When the gas-phase reaction MoH6 → MoH5 + H is calculated with PBE0-D3(BJ), the r(Mo-H), leaving ligand, reactant geometry is 1.681 Å, the Wiberg-Mayer bond order to the leaving group (total) is 0.91, the relaxed force constant of the breaking bond is 220 N/m, the total Bader charge of the departing ligand in the reactant complex is -0.32 e and the vertical bond dissociation energy, electronic energy only is 277 kJ mol⁻¹.